Simulation summary

With rev-vdW-DF2, we obtain for Mo(CH2CHCHCH2)3 adsorbed on Mo(110) precovered with 9.1 NH per nm² (1.75 nm² cell) (remark: an adsorbed state may be short-lived; the layer has a lower arrangement that the search missed) a shortest adsorbate-to-substrate C–Mo bond distance of 2.25 angstrom, a largest Mo-C bond length inside the adsorbate of 2.48 angstrom and a d_max(C-C) within the adsorbate of 1.49 angstrom.